Calculated properties

According to DFT-PBEsol, P substituting for As in ScPd4As2 (P42/mnm) (1 in 8) has a N(E) within ~0.4 eV of E_F of 0.569 states/eV per atom. At the r2SCAN+SOC level, the (001) surface of Sc3Se2S (Immm) (11.4 Å film) shows a N(E) within ~0.2 eV of E_F of 0.487 states/eV per atom. According to HSE06+D3, a free-standing 2D crystal of H₆Na₂O₆Pt (P3̄) (2 layers thick) has an electron affinity of 1.1 eV. At the DFT-PBEsol level, LuNaO₂ (112̄0) (R3̄m) (9.9 Å thick film) shows a calculated direct band gap of 2.418 eV. According to DFT-HSE06, InLaNi (101̄0) (P6̄2m) (12.8 Å thick film) has a N(E) within ~0.2 eV of E_F of 0.644 states/eV per atom. At the DFT-HSE06 level, CsTe₂Ti (C2/c) shows a formation enthalpy of -1.1 eV per atom. According to DFT (LDA), AsPd₃Se (C2/m) has a calculated energy band gap of 0.0 eV. At the r2SCAN-L level, HfMgZr₆ (P4/mmm) shows a N(E) within ~0.4 eV of E_F of 1.234 states/eV per atom.